DFT results

| Crystal | System | Functional | Remark | Number of back bonds broken in the simulation cell |
|---|---|---|---|---|
| initially bare α-Al2O3(1-102), after adsorbing 0.8 HF per nm² | 1.22 nm² cell | r2SCAN+rVV10 | - | 0 |
| diamond(100)-(2×1), with one H on each dimer atom, after adsorbing 15.8 O per nm² | cell area 1.01 nm² | r2SCAN+rVV10 | - | 0 |
| NH2/H-terminated AlN(10-10) (NH2 on every top Al, H on every top N) with 4.3 NH2 nm⁻² exchanged for Br | cell area 0.93 nm² | r2SCAN+rVV10 | - | 0 |
| initially bare ZrN(100), after replacing 2.4 N per nm² by 3 F each | cell area 0.84 nm² | r2SCAN+rVV10 | - | 0 |
| Au(111) surface carrying 6.9 adsorbed fluorine atoms per nm², with no termination before adsorption | cell area 0.87 nm² | r2SCAN+rVV10 | a rebuilt layer, which a real surface needn't reach | 8 |
| Ir(100) surface carrying 13.6 adsorbed iodine atoms per nm², with no termination before adsorption | cell area 1.18 nm² | r2SCAN+rVV10 | a rebuilt layer, which a real surface needn't reach | 16 |
| Ag(111) surface carrying 4.6 adsorbed sulfur atoms per nm², with no termination before adsorption | cell area 0.86 nm² | r2SCAN+rVV10 | a rebuilt layer, which a real surface needn't reach | 8 |